{"formula": "Ru7Co (10-10)", "sg": "P-6m2, #187", "case": "CoRu termination above 2 Ru and, on the other side, 2 Ru termination above 2 Ru and 2 Ru", "xc": "r2SCAN", "average surface energy of the two slab faces [J/m2]": 2.96, "average isotropic surface stress (positive = tensile) [N/m]": 2.1}
{"formula": "D03 Mg3La (100)", "case": "half a layer of Mg termination above LaMg", "xc": "r2SCAN", "work function φ [eV]": 3.42}
{"formula": "Sn2AgYSe4 (10-1)", "sg": "P2/m, #10", "case": "half a layer of AgSnSe2 termination above YSnSe2, from the bulk band edges", "xc": "r2SCAN+rVV10", "E_vac − E_CBM [eV]": 4.19}
{"formula": "copper zinc tin sulfide (110)", "sg": "I-42m, #121", "case": "ZnSnS2 termination above Cu2S2, from the bulk band edges", "xc": "r2SCAN", "ionization potential (IP) [eV]": 5.36, "experiment": "Cu2ZnSnS4 (I-4): ionisation energy = 5.28 eV (single crystal, XPS)"}
{"formula": "PZT 75/25 (010)", "sg": "Cm, #8", "case": "half a layer of Pb2Zr2O2 termination above O, from the bulk band edges", "xc": "r2SCAN", "ionization potential (IP) [eV]": 5.14}
{"formula": "Fe0.5Cr1.5O3", "sg": "R-3c, #167", "case": "random alloy", "xc": "r2SCAN+U", "mixing energy per atom (ΔE_mix) [meV per atom]": 18.2, "solid-solution interaction parameter W [eV per shared site]": 0.242, "density ρ [g/cc]": 5.20, "relative volume deviation from Vegard's law [%]": 0.2}
{"formula": "hafnia", "sg": "Pca21, #29", "case": "hydrogen interstitial next to a hafnium vacancy defect", "xc": "HSE06", "remark": "the host may rearrange around v_Hf–H_i(+2); a lower state of v_Hf–H_i(+2) may be missing", "total magnetic moment in charge state +2 [μB]": 1}
{"formula": "quartz (silicon dioxide)", "sg": "P3221, #154", "case": "magnesium atom occupying a silicon lattice site next to a carbon atom occupying an oxygen lattice site", "xc": "HSE06", "remark": "C_O–Mg_Si(+2) has rearranged away from the named sites; C_O–Mg_Si(+2) may not be converged; the host may rearrange around Mg_Si(0)", "pairing energy (positive = bound) for (C(O)-Mg(Si))^•• formed from C(O)^•• + Mg(Si)^× [eV]": 8.68}
{"formula": "Pd3V2 (103)", "sg": "I4/mmm, #139", "case": "Pd termination above V, Pd and V", "xc": "r2SCAN", "mean tensile surface stress (τ11 + τ22)/2 [N/m]": 0.9}
{"formula": "AlVO4", "sg": "I-4", "case": "Si on Al's site", "xc": "r2SCAN with HSE06 band edges", "remark": "further charges may be stable", "number of unpaired spins in charge state +1": 0.00, "number of unpaired spins in charge state 0": 1}
{"formula": "MoO(HSO4)(SO4)", "sg": "P21/c", "xc": "HSE06", "calculated band gap of the monolayer [eV]": 3.46}
{"formula": "lithium orthoborate", "sg": "P21/c, #14", "case": "lithium interstitial", "xc": "r2SCAN with HSE06 band edges", "number of unpaired spins in charge state +1": 0.00, "number of unpaired spins in charge state 0": 1}
{"formula": "β-gallium(III) oxide", "case": "nitrogen atom occupying an oxygen lattice site next to a calcium atom occupying a gallium lattice site", "xc": "PBE0", "remark": "Ca_Ga–N_O(+1) has rearranged away from the named sites; the host may rearrange around Ca_Ga–N_O(+1)", "(3+/1+) CTL above the VBM [eV]": 1.56, "(1+/1-) CTL above the VBM [eV]": 2.62}
{"formula": "rutile-type manganese difluoride (100)", "case": "F termination above Mn", "xc": "r2SCAN+U", "γ_surf [J/m2]": 0.64}
{"formula": "CaFe3Ti4O12", "sg": "Im-3", "case": "neutral O vacancy, O-rich", "xc": "r2SCAN+U", "energy of formation [eV]": 5.70}
{"formula": "Zn2MgSe3", "sg": "Cc, #9", "case": "magnesium vacancy defect", "xc": "HSE06", "(1-/2-) CTL above the VBM [eV]": 1.05, "(1-/2-) CTL below the CBM [eV]": 1.74}
{"formula": "Cu2MgGeSe4", "sg": "I-42m", "case": "(101) surface, ending in half a plane of Mg over Se, from the bulk band edges", "xc": "HSE06", "ionization potential (IP) [eV]": 6.02}
{"formula": "orthorhombic zinc silicon nitride", "case": "silicon vacancy defect, at the allowed chemical potentials that minimize its formation energy", "xc": "r2SCAN with HSE06 band edges", "remark": "further charges may be stable", "formation energy at the VBM for charge state +4 [eV]": 3.34, "formation energy at the VBM for charge state +3 [eV]": 4.05, "formation energy at the VBM for charge state +2 [eV]": 5.16, "formation energy at the VBM for charge state +1 [eV]": 6.89, "formation energy at the VBM for charge state 0 [eV]": 8.88, "formation energy at the VBM for charge state -3 [eV]": 15.00}
{"formula": "Sc5O2", "sg": "C2/c, #15", "xc": "r2SCAN", "Sc–O nearest-neighbor distance [Å]": 2.20}
{"formula": "Co2Si-type distrontium germanide (101)", "case": "SrGe termination above Sr", "xc": "r2SCAN", "mean tensile surface stress (τ11 + τ22)/2 [N/m]": 0.1}
{"formula": "1T-tin(IV) sulfide", "case": "aluminum atom occupying a tin lattice site", "xc": "r2SCAN+rVV10 with HSE06 band edges", "free-to-bound emission linewidth at room temperature (electron capture in charge state 0) [eV]": 0.45}
{"formula": "bixbyite indium(III) oxide", "case": "fluorine interstitial next to a silicon atom occupying an indium lattice site", "xc": "HSE06", "remark": "Si_In–F_i(0) is lower with its parts further apart; Si_In–F_i can rearrange into a lower defect; shallow levels aren't counted", "most negative stable charge state [e]": 0}
{"formula": "Ir2La5", "sg": "C2/c, #15", "case": "neutral iridium vacancy defect, Ir-rich", "xc": "r2SCAN", "energy of formation [eV]": 2.42}
{"formula": "Os2LaSi2 (101)", "sg": "I4/mmm, #139", "case": "Si termination above Os", "xc": "r2SCAN", "mean tensile surface stress (τ11 + τ22)/2 [N/m]": 0.4}
{"formula": "SnLi2S3 (001)", "sg": "C2/c, #15", "case": "half a layer of Li termination above 3 S, from the bulk band edges", "xc": "HSE06", "E_vac − E_CBM [eV]": 2.74}
{"formula": "defect chalcopyrite manganese thiogallate (100)", "case": "half a layer of S termination above half a layer of S and MnGa2, from the bulk band edges", "xc": "r2SCAN", "E_vac − E_CBM [eV]": 4.51}
{"formula": "Tl2SiS3", "sg": "P-1, #2", "case": "phosphorus atom occupying a silicon lattice site", "xc": "r2SCAN+rVV10 with HSE06 band edges", "(1+/1-) CTL above the VBM [eV]": 1.42, "(1+/1-) CTL below the CBM [eV]": 1.22}
{"formula": "Mg2B24C", "sg": "P-4n2, #118", "xc": "r2SCAN with HSE06 band edges", "p-type limit of EF − EV [eV]": -0.38, "n-type doping limit below the CBM [eV]": 1.44}
{"formula": "TlHCO2", "sg": "Pnna", "case": "Pb on Tl's site", "xc": "r2SCAN with HSE06 band edges", "(1+/0) CTL above the VBM [eV]": 3.39, "(1+/0) CTL below the CBM [eV]": 1.02, "(0/1-) CTL above the VBM [eV]": 3.60, "(0/1-) CTL below the CBM [eV]": 0.81}
{"formula": "niobium sesquioxide (001)", "sg": "C2/c, #15", "case": "Nb termination above 3 O", "xc": "r2SCAN", "mean tensile surface stress (τ11 + τ22)/2 [N/m]": 0.8}
{"formula": "GaLaTe2", "sg": "P21/m, #11", "case": "bromine atom occupying a tellurium lattice site, Wyckoff site 2e at 0.7, 0.25, 0.42, growth conditions giving the lowest defect formation energy", "xc": "r2SCAN+rVV10 with HSE06 band edges", "formation energy at the VBM for charge state +1 [eV]": -0.10, "formation energy at the VBM for charge state 0 [eV]": 1.42}
{"formula": "Sn2RhCa (001)", "sg": "Cmcm, #63", "case": "Sn termination above CaRh", "xc": "r2SCAN", "work function φ [eV]": 4.13}